LAK run on helvine (Be3Mn4Si3O12S) (remark: not the ground state) finished: net magnetic moment μ = 0.9 μB per atom
HISS run on K2HOCl(100) (P2_1/m), film thickness 12.1 Å finished: valence band maximum below the vacuum level = 6.2 eV
PBEsol run on IrCo2Pt(11-20) (R-3m), film thickness 5.3 Å finished: E_vac − E_F = 5.0 eV
r2SCAN run on In4NP3, film, in (11-20) orientation,, ~10 Å thick finished: valence band maximum below the vacuum level = 5.4 eV
HSE06 run on CaZnSn (P63mc) finished: DOS within ~0.2 eV of E_F = 0.074 states/eV per atom
PBEsol run on Al2S3 (dialuminum trisulfide) (I4_1md) finished: formation energy = -1.0 eV atom⁻¹; vs lab value: Al2S3 (P61): formation enthalpy -172.9 kcal/mol, or -1.5 eV/atom (298 K, combustion microbomb calorimetry)
EAM (force field) run on Co2Ni4CuPt3 (C2) finished: aggregate shear-wave velocity V_S = 2.046 km s⁻¹, Θ_D (elastic) = 300.9 K
BLYP run on Co2Pd2Ni5 (C2/m) finished: computed bandgap energy = 0.0 eV
r2SCAN run on Sc6PtCu5(010) (Cmmm), film thickness 6.8 Å finished: average distance from each atom to its closest neighbor = 2.721 angstrom, z_max − z_min of the slab's atomic positions = 4.577 angstrom, shortest interatomic distance = 2.620 angstrom
HSE06 run on FrTl2In (P2_1/m), neutral In-site vacancy, calculated in a cell of 32 atoms finished: DOS within ~0.4 eV of E_F = 0.425 states/eV per atom
LDA run on CdHg5S2Te4 (P3m1), substitutional Se on the Te site (site 3 of 4), substituted fraction x = 1/12 finished: computed occupied-unoccupied gap = 0.000 eV
TM run on SrCa2Au(010) (Pnma), film thickness 14.9 Å finished: E_vac − E_F = 2.8 eV
evGW0@r2SCAN run on Ba6Ni5O15 (R32) finished: computed maximum gap around the Fermi energy = 2.554 eV, computed occupied-unoccupied gap = 2.554 eV
HSE06 run on cubic perovskite strontium ferrate(IV) (Pm-3m), substitutional Sc on the Sr site, substituted fraction x = 1/7 finished: net spin magnetization integrated over the cell = 29 μ_B, maximum spin magnetic moment on a single atom = 3.660 μ_B
HSE06 run on ErCuPb (P6_3mc) finished: computed bandgap energy = 0.0 eV
PBEsol run on BaLaTi2O6 (P4/mmm), neutral O vacancy (site 2 of 3), 30-atom cell finished: DOS within ~0.4 eV of E_F = 0.335 states/eV per atom
r2SCAN run on TaCrB4(11-20) (P6/mmm), film thickness 4.6 Å finished: DOS within ~0.2 eV of E_F = 0.267 states/eV per atom, spin polarisation near the Fermi level = 2.53 %, maximum spin magnetic moment on a single atom = 0.851 μ_B
HSE06 run on ZrIn3 (I4/mmm), (100) surface, 6.3 Å film (remark: doubtful: it includes the strain energy of another functional's geometry) finished: specific surface energy = 1.2 J m-2
PBEsol run on Au9AgIn2 (P4/mmm), neutral Au-site vacancy (site 4 of 4), calculated in a cell of 24 atoms finished: DOS within ~0.4 eV of E_F = 0.319 states/eV per atom
LDA run on RbBrF2(11-20) (R-3m), film thickness 9.1 Å (remark: doubtful: it includes the strain energy of another functional's geometry) finished: specific surface energy = 0.2 J m-2
r2SCAN+SOC run on LaGa2Si2 (P-3m1) finished: V/N = 22 Å³ per atom
HSE06 run on MgLa2Ir4Si3 (C222), substitutional Au on the Ir site (site 2 of 3), substituted fraction x = 1/12 (remark: doubtful: it includes the strain energy of another functional's geometry) finished: ΔE_sub = 2.0 eV
r2SCAN run on Mg4PdZn2(0001) (R-3m), film thickness 14.4 Å finished: average distance from each atom to its closest neighbor = 2.706 angstrom, z_max − z_min of the slab's atomic positions = 12.59 angstrom, shortest interatomic distance = 2.674 angstrom
HSE06+D3 run on In4Ga2Te3Se3 (Cm), 2D sheet, 1 ML (remark: doubtful) finished: EA = 3.9 eV